First-principles data

Formula; Space group; Functional; Remark; Energy of mixing from Pb2Sn2S3Te and Pb2Sn2Se3Te in the Pmm2 structure [meV/atom]
Pb4Sn4SeS5Te2; Fmm2; AM05; doubtful: it includes the strain energy of another functional's geometry; 8.335